Calculations on wurtzite Al0.67Sc0.33N with Y on 16.7% of the cation sites ((0001) film at +1% biaxial strain, one quasi-random Al24Sc16Y8N48 cell) with r2SCAN+rVV10 (remark: not checked against measurements) yield a piezoelectrically stiffened longitudinal sound velocity along the c axis of 7.74 km s⁻¹.
Calculations on wurtzite Al0.67Sc0.33N doped with 8.33% B on the cation sites ((0001) film, -3% biaxial strain, one Al28Sc16B4N48 SQS) with r2SCAN (remark: not checked against measurements) yield a piezoelectrically stiffened longitudinal sound velocity along the c axis of 8.85 km s⁻¹.
Calculations on wurtzite Zn0.67Mg0.33O with Sn on 2.08% of the cation sites and compensating vacancies on 2.08% of the cation sites (stress-free, one quasi-random Zn30Mg16SnO48 cell) with PBEsol (remark: not checked against measurements; linear only in small strains) yield a piezoelectrically stiffened longitudinal sound velocity along the c axis of 6.04 km s⁻¹.
With r2SCAN, we obtain for wurtzite Ga0.75Sc0.25N with Y on 2.08% of the cation sites (stress-free, one quasi-random Ga35Sc12YN48 cell) (remark: not checked against measurements) a piezoelectrically stiffened longitudinal sound velocity along the c axis of 7.25 km s⁻¹.